DFT results

crystal & symmetry & system & method & remark & result & expt. \\
\hline
Ga5P2As3 & R3m & (11-20) surface, 8.0 Å film & r2SCAN & - & CBM depth below vacuum 3.96 eV & - \\
(100) intermetallic Cu$_{2}$Zn surface & C2/m & 15.7 Å slab & PBE & - & avg. NN distance r$_{NN}$ 2.556 Å; vertical distance between the film's topmost and bottommost nuclei 14.31 Å; separation of the closest pair of atoms 2.486 Å & - \\
intermetallic LiHg & R$\bar{3}$m & neutral point defect N$_\text{i}$, 32 atoms per supercell & PBE+D3 & - & N(E) within ~0.4 eV of E$_{F}$ 0.296 states/eV per atom & - \\
(11$\bar{2}$0) intermetallic NiCuAl surface & P3m1 & 6.6 Å slab & EAM (force field) & - & specific surface energy 1.53 J/m² & - \\
(010) AsMo$_{2}$P surface & Pmc2$_{1}$ & 6.4 Å slab & LDA & - & N(E) within ~0.2 eV of E$_{F}$ 0.694 states/eV per atom & - \\
BaBr$_{3}$Fe$_{4}$P$_{3}$Sr & Amm2 & - & PET-OMat-S (machine-learned potential) & - & bulk elastic modulus 35 GPa & - \\
HfGeSi4N8 & Pm & - & HSE06@PBE & - & theoretical electronic band gap 4.29 eV & - \\
MoFeCuMg & P4mm & - & PBEsol & - & volume per atom 13.9 A^3/atom & - \\
ScFe2 & Fd-3m & Mg substituting for Sc, 1 in 8 & PBEsol & - & energy of substitution 1.13 eV & - \\
gallium aluminum arsenide Ga$_{3}$AlAs$_{4}$ & P$\bar{4}$m2 & point defect Sn$_\text{Ga}$ (site 2 of 2), +1% equibiaxial strain parallel to (001), Sn doping level 8.33% & PBEsol & - & unit-cell parameter a 4.066 Å; average distance from the impurity site to the 4 nearest atoms 2.631 Å; per-atom volume change ΔV/V$_{0}$ 1.476 % & - \\
BiSb$_{3}$Te$_{6}$ & Cm & neutral point defect v$_\text{Te}$ (site 3 of 6), 30 atoms per supercell & PBE+D3(BJ) & - & mean outward displacement of first-shell atoms from the defect site -0.165 Å; maximum atomic displacement in the host lattice 0.387 Å & - \\
MoSSe$_{3}$W & Cm & neutral point defect Se$_\text{i}$, relative to the pure elements, supercell of 24 atoms & PBE & doubtful: it includes the strain energy of another functional's geometry & E$_{form}$ 4.16 eV & - \\
rocksalt NSc & Fm$\bar{3}$m & neutral point defect v$_\text{Sc}$, 32-atom simulation cell, Sc-rich chemical potentials & PET-OMat-S (machine-learned potential) & - & E$_{form}$ 8.93 eV & - \\
magnesium zinc oxide MgZnO$_{2}$ & R$\bar{3}$m & (10$\bar{1}$0) facet, 4.4 Å slab & MACE-MPA-0 (machine-learned potential) & - & specific surface energy 1.77 J/m² & - \\
TaNiSi & F-43m & neutral Si-on-Ni antisite, 24-atom cell, from the pure elements & MACE-MPA-0 (machine-learned potential) & - & E$_{form}$ 3.04 eV & - \\
(100) bct Sn surface & I4/mmm & 11.9 Å slab & LDA (VWN) & doubtful: it includes the strain energy of another functional's geometry & specific surface energy 0.62 J/m² & Sn (I41/amd): mean surface energy 0.685 J/m² (solid-vapour, at the melting point) \\
(010) NNaO$_{2}$ surface & Imm2 & 10.8 Å slab & LAK & - & CBM depth below vacuum 4.27 eV & - \\
Ba2CuScO4 & P4/mmm & neutral Cu vacancy, 32-atom cell, from the pure elements & SevenNet-l3i5 (machine-learned potential) & - & E$_{form}$ 1.58 eV & - \\
(010) Al$_{2}$As$_{3}$In$_{2}$P surface & Cm & 6.2 Å slab & PBEsol & - & valence band maximum below the vacuum level 5.21 eV & - \\
indium aluminum gallium nitride In$_{3}$Al$_{2}$GaN$_{6}$ & P31m & - & PET-OMAD-S (machine-learned potential) & - & E$_{f}$ -0.51 eV/atom & - \\
(100) BaBiBrO$_{2}$ surface & I4mm & 8.1 Å slab & PBE & - & theoretical minimum vertical band gap 2.127 eV & - \\
Si2GeSn & P3m1 & - & LDA & - & theoretical electronic band gap 0.00 eV & - \\
(010) Ge$_{2}$STe surface & Cm & 6.0 Å slab & PBEsol & doubtful: it includes the strain energy of another functional's geometry & specific surface energy 0.40 J/m² & - \\
(100) intermetallic CuSn$_{4}$AuBi$_{4}$ surface & C2 & 6.6 Å slab & PBE+D3(BJ) & doubtful: it includes the strain energy of another functional's geometry & specific surface energy 0.62 J/m² & - \\